hybrid DFT (HSE06) run on ordered LaAl2Sn1.5Si0.5 in Amm2, No. 38 finished: ΔE_f = -0.28 eV per atom
DFT (r2SCAN) run on CoCu2Al3 in P3m1, No. 156 finished: ΔE_f = -0.10 eV per atom